Computed values

We ran HSE06 on r2SCAN geometries on an O atom (bonded to 4 In; 3.03 Å from the defect) at interstitial H (charge -1; as H on metal; nearest metals In at 1.8 Å, Zn at 1.9 Å, In at 2.5 Å, In at 2.8 Å and Zn at 2.8 Å) in amorphous indium-zinc oxide (1:1 In:Zn) (remark: such values missed their lab check; a learned potential made the glass; usually not the lowest form at this charge) and found that its ¹⁷O quadrupolar coupling constant C_Q is 2.56 MHz.

When an In atom (neighbours O at 2.10, 2.14, 2.16, 2.16, 2.17 and 2.34 Å; nearest metal Ga at 2.95 Å; 4.62 Å from the defect) at an O vacancy (charge +1; the missing O was bonded to 3 Ga; nearest metals Ga at 1.5 Å, Ga at 2.4 Å, Ga at 2.7 Å, Ga at 2.8 Å and Ga at 3.1 Å) in amorphous In-Ga oxide (In:Ga = 1:5) is calculated with LAK on r2SCAN geometries (remark: a learned potential made the glass; it may ionize in a larger cell; this form is never the stable one in HSE06), the s-orbital spin population in the atom's PAW sphere is 0.011 electrons, the p-projected spin density integrated over the atomic PAW sphere is 0.004 electrons and the atomic d spin population ρ_d within the PAW radius is 0.001 electrons.

We ran RPBE//r2SCAN+rVV10 on the reaction Ga* + 3 F* + Al(CH3)3(g) → Ga vacancy + GaF2(CH3)(g) + AlF(CH3)2(g) at a top Ga atom (originally bonded to 6 F) on GaF3(01-12) surface at a six-coordinate site (lateral cell area of 2.01 nm²) (remark: r2SCAN+rVV10 missed its lab check on which materials etch) and found that its ΔE_rxn per atom removed (overall reaction) is 0.49 eV.

We ran RPBE//rev-vdW-DF2 on Ir(CO)2 adsorbed on Ir(111) (remark: the same calculation in rev-vdW-DF2 missed its lab check) and found that its E_form using solid Ir and CH4, H2O and H2 gases as references is 3.26 eV.

We ran HSE06 + Boltzmann transport with a constant relaxation time on NaCl-type tin antimonide (geometry optimized at the r²SCAN level) (remark: the same calculation in r2SCAN missed its lab check on Hall coefficients for a constant mean free path; without dispersion, so weakly bound layers or chains may lie too far apart) and found that its ordinary R_H at 295 K (low-field limit, negative if electron-like) is -1.81 ×10⁻¹⁰ m³/C.

We ran PBEsol on the band of the Si-H stretch of SiH bonded to three Si (2 modes per cell) at the reacting site before the step H* + H* → H2(g) (at the two atoms of one dimer (Si-H and Si-H)) on otherwise unpassivated Si(001)-2×1 surface (lateral cell size 2.4 nm²) (remark: not checked against measurements) and found that its absolute IR intensity A per cell (E-field perpendicular to the surface) is 20 km/mol.

We ran ωB97M-V//ωB97X-D3(BJ) on the gas-phase abstraction Ru(PhEt)(chd) + H → Ru(cyclo[CH2CHCHCHCHCH])(PhEt) + H2 (PhEt: ethylbenzene, chd: 1,3-cyclohexadiene) (remark: this method missed its lab check on transition metals' reaction enthalpies) and found that its ΔH of reaction at 298 K is -76.4 kJ/mol, its ΔG_rxn (100 °C, 1 bar) is -87.1 kJ/mol, its ΔG_rxn (200 °C, 1 bar) is -90.2 kJ/mol, its ΔG_rxn (300 °C, 1 bar) is -93.3 kJ/mol and its ΔG_rxn (400 °C, 1 bar) is -96.5 kJ/mol.

When the third transition state in the aqueous cleavage of the Si-N bond of SiF-NH at a corner of the cage Si4(NH)6, whose other corners bear H (a cluster model of silicon nitride) by F⁻ (3 further explicit waters, etchant at 1 mol/L, associative path; at this point: Si-N breaks) is calculated with B3LYP-D4/C-PCM, the Si–N distance to the leaving group is 2.466 Å and the modulus of the imaginary frequency ω_i is 145 cm-1.

We ran ωB97X-D3(BJ) on gaseous SiCl2(NH3)⁻ (doublet, in loosely held pieces, anion of: amminedichlorosilicon) and found that its zero-point energy correction is 1.042 eV, its lowest harmonic vibrational frequency is 44 cm-1 and its largest harmonic wavenumber is 3580 cm-1.

When chlorine on the Ni sublattice at the Σ3 (111)[1-10] symmetric tilt grain boundary in NiAl with the CsCl structure (3.52 solute atoms/nm²) is calculated with LAK + Landauer transport (remark: the same calculation in r2SCAN missed its lab check on pure metals' clean boundaries; the solute changed the boundary's structure; may not be converged), the change in specific resistance relative to the clean grain boundary is 1.45 fΩ m², the Sharvin-corrected specific resistance is 2.16 fΩ m², the average electron reflection coefficient is 70.0 % and the Landauer conductance per unit area is 0.3237 ×10¹⁵ S/m².

We ran PBEsol + Boltzmann transport with a constant relaxation time on beta-yttrium trialuminide (R-3m) (geometry optimized at the r²SCAN level) (remark: the same calculation in r2SCAN missed its lab check on Hall coefficients for a constant mean free path; the mean Hall coefficient's sign depends on the scattering that is assumed) and found that its ordinary Hall coefficient R_0 at 295 K in a weak field parallel to a (negative for electron-like carriers) is -0.516 ×10⁻¹⁰ m³/C, its 295 K low-field ordinary Hall coefficient (B along c, electrons negative, holes positive) is -7.84 ×10⁻¹⁰ m³/C and its direction-averaged ordinary low-field Hall coefficient R_H at 295 K (negative for electrons) is -2.96 ×10⁻¹⁰ m³/C.

We ran r2SCAN+rVV10//rev-vdW-DF2 on CH3NCH adsorbed on N/Ti-terminated TiN(100) (remark: the same calculation in rev-vdW-DF2 missed its lab check) and found that its formation energy referenced to gas-phase CH4, NH3 and H2 is 2.72 eV.

We ran r2SCAN+rVV10 on the reaction Co* + pyridine(g) → Co(py)* (py = pyridine) at the added Co atom (originally bonded to 4 Cl) on CoCl2(10-14) plus one CoCl2 unit (lateral cell area of 1.49 nm²) (remark: not checked against measurements) and found that its ligand-uptake reaction energy is -2.18 eV.

When isolated Ag atom on free-standing monolayer 1H-MoS2 stretched biaxially by 4%, with two closest-spaced S vacancies on opposite faces (adsorption geometry, 79-atom sheet under periodic boundary conditions) is calculated with HSE06+rVV10 on r2SCAN+rVV10 geometries, the HOMO energy referenced to vacuum at the atom-bearing face is -5.93 eV and the E_LUMO − E_vac (atom side) is -4.82 eV.

We ran CCSD(T)//ωB97X-D3(BJ) on electron-impact dissociative attachment of SnCl2(OH) gas forming SnCl(OH) and Cl⁻ (remark: not checked against measurements) and found that its reaction threshold energy from thermochemistry at 0 K is -1.83 eV.

We ran RPBE//PBE0-D3(BJ) on the gas-phase reaction Al(CH3)Cl2 → AlCl + CH3Cl (remark: not checked against measurements) and found that its molar reaction enthalpy at 298 K is 260.9 kJ/mol.

We ran r2SCAN on HSE06 geometries on a native O interstitial (O_i) in alpha-aluminum oxide (defect charge +1, electron spin 1/2, point symmetry ~C1) and found that its total spin population on the Al atoms is 0.00 electrons and its total spin population on the O atoms is 1.00 electrons.

We ran r2SCAN+rVV10 on monoclinic (P21/c) HfO2 with Y on 12.5% of the cation sites, Ti on 6.25% of the cation sites and compensating vacancies on 3.12% of the O sites (stress-free, one quasi-random Hf26Y4Ti2O62 cell) and found that its average clamped static dielectric constant is 18.1, its lowest principal static dielectric constant at constant strain is 14.7, its intermediate principal static κ at fixed strain is 18.7 and its largest principal static dielectric constant at fixed strain is 20.8.

When a surface In atom (bonded to 4 O, and to F of the adsorbate; 1.0 Å below the adsorbate-free surface's top heavy atom) beside intact adsorbed XeF2 on clean a-InGaZnO4 slab (θ = 0.86 nm⁻²) is calculated with PBEsol ΔSCF on r2SCAN+rVV10 geometries (remark: its lab check passed, but had no case like this; one small patch, and a learned potential made the glass; at best metastable, as a reacted form is lower), the In 3d5/2 chemical shift referenced to the substrate's own In 3d5/2 line is -0.17 eV.

When the aqueous cleavage of the Si-C bond of Si(OH)3-C2H5 (a cluster model of a low-k film, as made or after a plasma) by water (3 further explicit waters, in pure water, dissociative path) is calculated with ωB97M-V/SMD//B3LYP-D4 (remark: this method missed its lab check), the gas-phase electronic energy component of the Gibbs free energy of activation at 25 °C is 146.4 kJ/mol, the solvation part of ΔG_act (continuum model, T = 25 °C) is 11.1 kJ/mol, the ZPE correction to the activation free energy at 25 °C is 0.5 kJ/mol, the thermal enthalpy term ΔH‡_therm of the Gibbs energy of activation at 25 °C is -3.8 kJ/mol and the −TΔS‡ at 25 °C is 51.3 kJ/mol.

When MoCl5 adsorbed on a full inhibitor layer of bis(dimethylamino)dimethylsilane (bound by SiMe2(NMe2)2 + 2 H* → SiC4H13N* + C2H7N; 2.0 per nm²), less one molecule per cell, on model native oxide of W: a-WO3, 4.1 OH nm⁻² (lateral cell area: 1.46 nm²) is calculated with r2SCAN+rVV10 (remark: not checked against measurements; one patch of a glass that a learned potential made), the molecular E_ads, negative for exothermic adsorption is -1.87 eV.

When the electron-induced dipolar dissociation of gaseous GeFCl3 into F⁻ and GeCl3⁺ is calculated with ωB97M-V//ωB97X-D3(BJ) (remark: not checked against measurements), the reaction threshold energy from thermochemistry at 0 K is 10.22 eV.

When Pd_6 cluster on α-cristobalite SiO2(101) with 4.9 single silanols per nm² (minimum-energy configuration found, non-reacted with the surface) is calculated with r2SCAN+rVV10 (remark: this method missed its lab check; may include a change of the surface itself; the program warned about an electronic state), the adatom detachment energy (one atom, final state an isolated adatom) is 1.53 eV.

We ran transition-state theory on rev-vdW-DF2//r2SCAN+rVV10 on the reaction O-H* + HfCl4 → O-HfCl3* + HCl at a full inhibitor layer of (dimethylamino)trimethylsilane (bound by SiMe3(NMe2) + H* → SiC3H9* + C2H7N; 3.9 per nm²) on a-Ta2O5 (4.7 OH/nm²) (1.27 nm² supercell, gas pressure 10 Pa) (remark: not checked against measurements; a higher saddle may lie on the way; an unconfirmed saddle; one patch of a glass that a learned potential made; the slab has a lower form; with estimated vibrations) and found that its lg(r_net / s⁻¹) per site, competing pathways excluded, T = 150 °C is -32.6, its lg(r_net / s⁻¹) per site, competing pathways excluded, T = 250 °C is -26.5 and its lg(r_net / s⁻¹) per site, competing pathways excluded, T = 350 °C is -22.3.

We ran B2GP-PLYP-D3(BJ)//ωB97X-D3(BJ) on the gas-phase dissociative ionization e⁻ + ZnEt(OtBu) → Zn(OtBu)⁺ + C2H5 + 2 e⁻ (remark: not checked against measurements) and found that its reaction threshold energy from thermochemistry at 0 K is 10.89 eV.

We ran r2SCAN+rVV10 on Al-doped tetragonal HfO2 (P42/nmc, 6.25% cation substitution, 1.56% of O sites vacant for charge compensation) with dopants sequentially filling adjacent cation planes perpendicular to the b axis of the polar phase (variable-cell relaxation to zero stress, Hf30Al2O63 supercell) (remark: this method missed its lab check) and found that its energy relative to the polar orthorhombic Pca2_1 phase is 15.8 meV per formula unit.

We ran RPBE//r2SCAN+rVV10 on the reaction H2O(g) → OH* + H* (dissociative adsorption; OH goes to the In rest atom and H to the In adatom) at an adatom and the nearest rest atom (bare In and bare In) on clean InN(0001) 2x2, In adatom model (1.30 nm² slab cell) (remark: not checked against measurements; its electronic state is in doubt) and found that its pre-reaction adsorption energy, negative when bound is -0.45 eV and its ΔE_rxn from the separated reactants to the product is -1.08 eV.

When MnP-type palladium monogermanide (r²SCAN geometry, b < a < c setting) is calculated with r2SCAN + spin-orbit coupling, the v_F (Fermi-surface average) is 8.14 ×10⁵ m/s.

We ran HISS + transition-state theory with r2SCAN prefactors on O-vacancy defect in an a-In-Ga-O film composition of In:Ga = 1:1 (atomic) (S8 (180-atom structural model)) (remark: a learned potential made the glass; not checked against measurements) and found that its log₁₀ D_eff (cm² s⁻¹) at 100 °C, accounting for trapping in charge state 0, with the Fermi level at the conduction-band minimum is -26.2, its log₁₀ D_eff (cm² s⁻¹) at 200 °C, accounting for trapping in charge state 0, with the Fermi level at the conduction-band minimum is -21.1, its log₁₀ D_eff (cm² s⁻¹) at 300 °C, accounting for trapping in charge state 0, with the Fermi level at the conduction-band minimum is -17.8 and its log₁₀ D_eff (cm² s⁻¹) at 400 °C, accounting for trapping in charge state 0, with the Fermi level at the conduction-band minimum is -15.3.

When an Au atom occupying a C lattice site (Au_C) in 4H-silicon carbide (P6_3mc) (at the 2b Wyckoff position with 4 Si nearest neighbours, average distance 1.88 Å) is calculated with r2SCAN with HSE06 band edges (remark: spin-orbit coupling matters here, and is left out; less sure for a partly filled d or f shell; an unsure finite-size correction; the host's gap may be too narrow), the charge-state transition level (3+/2+) referenced to the VBM is 1.19 eV and the charge-state transition level (3+/2+) under the CBM is 1.95 eV.

We ran r2SCAN on r2SCAN+rVV10 geometries on a freestanding Hf0.5Zr0.5O2 membrane with (100) faces and 3 cation layers, derived from the polar oIII polymorph (Pca2_1) (adsorbate-free, polar axis c, Hf and Zr ordered in alternate layers, +/− faces defined by the as-cleaved polarization) (remark: not checked against measurements; the film left that phase as it relaxed, and what it became depends on the search) and found that its slab energy in excess of the bulk crystal divided by the total area of both surfaces is 1.490 J/m^2, its total energy relative to the bulk m-phase (P21/c) is 845.3 meV per cation and its E_vac at the face with positive polarisation charge referenced to E_vac at the face with negative polarisation charge is 0.00 eV.

When RuH2(PF3)2_ads → RuH(PF3)2_ads + H_ads on aluminum-terminated RuAl(100) is calculated with harmonic transition-state theory on r2SCAN+rVV10//rev-vdW-DF2 (remark: the same calculation in rev-vdW-DF2 missed its lab check on barriers), the 200 °C forward rate constant, log10(k/s⁻¹) is -0.3, the 300 °C forward rate constant, log10(k/s⁻¹) is 2.1, the 400 °C forward rate constant, log10(k/s⁻¹) is 3.8 and the log10(k_rev/s⁻¹) at 300 °C, per site at unit coverages is 9.5.